Calculated properties

zinc-blende GaAs (F-43m), As on Ga's site next to O on As's site, charge 0, spin 1/2, about C3v symmetry, nucleus: Ga with 4 As at 2.45 to 2.49 Å, 6.82 Å from the atom with the most spin, mean of 6 alike / HSE06 (remark: this charge is never the stable one; the cell is far too small for this state; the isotropic part lacks core polarization) / isotropic ⁶⁹Ga hyperfine coupling a: 118 MHz / axial ⁶⁹Ga hyperfine coupling b (A∥ = a + 2b): 1.96 MHz
zinc-blende gallium(III) phosphide (#216), nearest-neighbor Cd_Ga–H_i pair, charge -1, spin 1/2, about C3v symmetry, nucleus: Ga with 4 P at 2.33 to 2.37 Å, 7.75 Å from the atom with the most spin, mean of 3 alike / DD-PBE0 on HSE06 geometries (remark: this charge is never the stable one; the isotropic part lacks core polarization) / isotropic ⁶⁹Ga hyperfine coupling a: 46.7 MHz / axial ⁶⁹Ga hyperfine coupling b (A∥ = a + 2b): 1.63 MHz
wurtzite gallium(III) nitride (#186), nearest-neighbor Sn_Ga–V_Ga pair, charge +1, spin 3/2, about Cs symmetry, nucleus: Ga with 4 N at 1.93 to 1.95 Å, 1.93 Å from the atom with the most spin, mean of 2 alike, the higher in isotropic coupling's size of 2 such / PBEsol on HSE06 geometries (remark: the ground state is unsure; the isotropic part lacks core polarization) / isotropic ⁶⁹Ga hyperfine coupling a: -30.2 MHz / axial ⁶⁹Ga hyperfine coupling b (A∥ = a + 2b): -0.55 MHz
beta-gallium(III) oxide (C2/m), Tc dopant on a Ga site, charge +3, spin 1/2, on the Ga site with 4 O at a mean 1.84 Å, about Cs symmetry, nucleus: Ga with 6 O at 1.90 to 2.23 Å, 3.55 Å from the atom with the most spin, mean of 2 alike / DD-PBE0 on HSE06 geometries (remark: the isotropic part lacks core polarization) / isotropic ⁶⁹Ga hyperfine coupling a: 20.1 MHz / axial ⁶⁹Ga hyperfine coupling b (A∥ = a + 2b): 2.13 MHz
IGZO (#10), Ir_Ga, Ga and Zn ordered in rows, charge 0, spin 1, about Cs symmetry, nucleus: Ga with 5 O at 1.91 to 2.04 Å, 3.12 Å from the atom with the most spin / DD-PBE0 on HSE06 geometries (remark: the isotropic part lacks core polarization) / isotropic ⁶⁹Ga hyperfine coupling a: -14.4 MHz / axial ⁶⁹Ga hyperfine coupling b (A∥ = a + 2b): 0.37 MHz
diamond cubic Si (Fd-3m), Ga on Si's site next to interstitial Cr, charge 0, spin 5/2, about C3v symmetry, nucleus: Ga with 4 Si at 2.33 to 2.47 Å and 1 Cr at 2.51 Å, part of the defect, 2.51 Å from the atom with the most spin / PBEsol on HSE06 geometries (remark: the isotropic part lacks core polarization) / isotropic ⁶⁹Ga hyperfine coupling a: -8.64 MHz / axial ⁶⁹Ga hyperfine coupling b (A∥ = a + 2b): -2.34 MHz
wurtzite aluminum nitride, nearest-neighbor Ga_Al–Zn_Al pair, charge 0, spin 1/2, about Cs symmetry, nucleus: Ga with 4 N at 1.94 to 1.95 Å, part of the defect, 4.9 Å from the atom with the most spin / HSE06 (remark: the isotropic part lacks core polarization) / isotropic ⁶⁹Ga hyperfine coupling a: -11.4 MHz / axial ⁶⁹Ga hyperfine coupling b (A∥ = a + 2b): 3.09 MHz
theta-aluminum oxide (#12), nearest-neighbor Ga_Al–Mg_Al pair, charge 0, spin 1/2, on the Al site with 4 O at a mean 1.77 Å and the Al site with 6 O at a mean 1.93 Å, about C1 symmetry, nucleus: Ga with 4 O at 1.82 to 1.84 Å, part of the defect, 4.23 Å from the atom with the most spin / PBEsol on HSE06 geometries (remark: HSE06, which gave the structure, may spread the hole too far; the isotropic part lacks core polarization) / isotropic ⁶⁹Ga hyperfine coupling a: -7.85 MHz / axial ⁶⁹Ga hyperfine coupling b (A∥ = a + 2b): 0.24 MHz